tetragonal Fe5Al4Si (space group No. 123) (-3% biaxial strain in the (110) plane) was studied in DFT-PBEsol, where its volume equals 10.7 Å^3/atom.